DFT results

| formula | space group | system | method | result |
|---|---|---|---|---|
| Al3AuRhNiZr3 | P-6 | 197Au Mössbauer spectroscopy | r2SCAN | Au quadrupole splitting 2.27 mm/s; principal EFG component V_zz at the Au site 21.4 ×10²¹ V/m²; asymmetry parameter of the electric field gradient at Au 0.00 |
| TiRhIrIn | I-4m2 | 193Ir Mössbauer spectrum | r2SCAN | Ir quadrupole splitting 1.26 mm/s; principal EFG component V_zz at the Ir site 8.17 ×10²¹ V/m²; asymmetry parameter of the electric field gradient at Ir 0.00 |
| Ti3MoIr | Cmcm | 193Ir Mössbauer spectrum | r2SCAN | Ir quadrupole splitting 0.42 mm/s; principal EFG component V_zz at the Ir site 2.71 ×10²¹ V/m²; asymmetry parameter of the electric field gradient at Ir 0.29 |
| Cu5AgAu2 intermetallic | Pbam | 197Au Mössbauer spectroscopy | r2SCAN | Au quadrupole splitting 0.14 mm/s |